[PBEsol] Sr2Sc2O5 (space group C2/m), (110) surface, 7.7 Å film: valence band maximum below the vacuum level = 3.91 eV
[r2SCAN+D3(BJ)] CsRbAuCl (space group R3m), (11-20) surface, 14.4 Å film: valence band maximum below the vacuum level = 4.67 eV
[PBEsol] (100)-oriented Ag2AsSe3 surface (space group Imm2), 9.1 Å film: valence band maximum below the vacuum level = 5.23 eV
[r²SCAN] (010)-oriented Ga2AlB2As5 surface (space group Cm), 5.6 Å film: valence band maximum below the vacuum level = 5.38 eV
[r2SCAN+D3(BJ)] Hf3S2SeTe3, neutral antisite selenium on the tellurium sublattice (Se_Te) in a sheet, 36-atom cell: valence band maximum below the vacuum level = 5.01 eV
[rVV10] Zr2Pt3Se10 (space group C2/m), ultrathin sheet, 2 layers: valence band maximum below the vacuum level = 5.35 eV
[PBEsol] rhombohedral NdOF (space group R-3m), (0001) surface, 6.5 Å film: valence band maximum below the vacuum level = 4.12 eV
[r2SCAN+D3(BJ)] C2N2H5Cl (space group Cmc2_1), ultrathin sheet, 2 layers (remark: doubtful): valence band maximum below the vacuum level = 7.56 eV
[HSEsol] (101)-oriented CuSO4 surface (space group P-42c), 3.9 Å film (remark: doubtful: this k-mesh is coarse for a metal): valence band maximum below the vacuum level = 8.86 eV
[HSE06] (100)-oriented Rb5Au3O2 surface (space group Pbam), 7.3 Å film: valence band maximum below the vacuum level = 3.40 eV
[PBEsol] (010)-oriented BaCuBiSe3 surface (space group P2_1/m), 4.2 Å film: valence band maximum below the vacuum level = 4.40 eV
[r²SCAN] (110)-oriented KO surface (space group Cmce), 9.6 Å film: valence band maximum below the vacuum level = 2.45 eV
[r²SCAN] Ba2SrS3 (space group P-3m1), (10-10) surface, 3.8 Å film: valence band maximum below the vacuum level = 3.56 eV
[PBEsol+D3] (100)-oriented Cu2InGaSe2Te2 surface (space group C2), 8.8 Å film: valence band maximum below the vacuum level = 4.57 eV
[optB88-vdW] (110)-oriented Mg3BN3 surface (space group P4/mmm), 8.7 Å film: valence band maximum below the vacuum level = 3.99 eV
[HSE06] (11-20)-oriented Cd2HgZn2Se5 surface (space group R3m), 4.2 Å film: valence band maximum below the vacuum level = 6.26 eV
[PBEsol] (010)-oriented CdZn2Se3 surface (space group Cc), 6.1 Å film: valence band maximum below the vacuum level = 5.57 eV
[HSE06] (110)-oriented half-Heusler NaCdAs surface, 13.8 Å film: valence band maximum below the vacuum level = 3.90 eV
[HSE06] Cu2AlBSe4 (space group I-4), (100) surface, 5.4 Å film (remark: doubtful: the cells may differ in a second way, such as a distortion that only some of them made, so their differences needn't come from the stated change): valence band maximum below the vacuum level = 6.12 eV
[HSE06] SnO2 (space group Pnma), (001) surface, 11.3 Å film: valence band maximum below the vacuum level = 9.32 eV [measured: SnO2 (P42/mnm): ionisation energy = 7.9 eV (valence band maximum relative to vacuum)]
[mBEEF] W2Se3Te, S substituting for Se (site 1 of 3) in a sheet, 5.56% S (remark: doubtful: the result may owe much to the strain of another method's geometry): valence band maximum below the vacuum level = 5.36 eV
[r²SCAN] (001)-oriented HfTiSi2O8 surface (space group Immm), 9.6 Å film: valence band maximum below the vacuum level = 7.23 eV
[HISS] CsInBr3 (space group Fm-3m), (110) surface, 16.1 Å film: valence band maximum below the vacuum level = 6.08 eV
[HSE06] SnZnSSe, indium-for-zinc substitution (In_Zn) in a sheet, 1 in 9 (remark: doubtful: the k-mesh, or the interpolation on it, may be too coarse): valence band maximum below the vacuum level = 4.27 eV